First-principles data

quartz (SiO2) (#154), complex formed by a Sn-for-Si substitution and a Mg-for-Si substitution | HSE | net spin moment (charge -1): 1 μB | net spin moment (charge -2): 0 μB
wurtzite ZnO, complex formed by a Sn-for-Zn substitution and a Si-for-Zn substitution | HSE | net spin moment (charge +2): 0 μB